Simulation summary

Calculations on Pd3Cu [P63/mmc] with PET-MAD-S 1.6 (machine-learned potential) yield a bulk modulus B<sub>0</sub> of 170 GPa.
With PBEsol, we obtain for In<sub>3</sub>B<sub>2</sub>As<sub>5</sub> [R3m, no. 160] a bulk modulus B<sub>0</sub> of 69 GPa.
Calculations on AgCuCdSnS<sub>4</sub> [I-4, no. 82] with PBEsol yield a bulk modulus B<sub>0</sub> of 68 GPa.
Calculations on Rb<sub>2</sub>NaCdF<sub>6</sub> [Fm-3m, no. 225] with PET-MAD-S 1.6 (machine-learned potential) yield a bulk modulus B<sub>0</sub> of 39 GPa.